Computed values

Crystal & Symmetry & System & Theory & Energy in RPBE above the mixture of its competing phases [meV per atom] \\
\hline
L21 Au2InSc & - & compare: mixture & RPBE against the same mixture relaxed again & 11 \\
Al6Mn & Cmcm & compare: mixture & RPBE against the same mixture relaxed again & -19 \\
Hf3Co2Si3 & Cmcm & compare: mixture & RPBE against the same mixture relaxed again & 6 \\